MoPt2-type Pt2W, (010)-oriented surface, 7.9 Å thick by DFT-LDA (remark: doubtful: it includes the strain energy of another functional's geometry) -> γ_surf 3.4 J/m^2
AlLiRb2F6 (P-3m1), (11-20)-oriented surface, 11.7 Å thick by SevenNet-l3i5 (machine-learned potential) -> γ_surf 0.3 J/m^2